First-principles data

| compound | space group | case | theory | result |
|---|---|---|---|---|
| tetragonal MgCdTe2 (102) surface | I-42d, No. 122 | - | r²SCAN+rVV10 | γ_surf 0.42 J/m^2 |
| monoclinic Hf36Al4Si16O | Cm, No. 8 | spin polarisation off | DFT-r2SCAN | enthalpy of formation -0.77 eV/atom |
| triclinic MgZn5Ti12O30 | P1, No. 1 | - | DFT-HSE06 | theoretical band gap 4.34 eV |
| trigonal ReAu5Bi3Sb9 | P-3, No. 147 | - | DFT-r2SCAN | K_0 81 GPa |